Computed values

Calculations on a (0001) slab of Rh3Al4 (space group #166) (13.4 Å slab) with LDA yield a work function of 4.6 eV.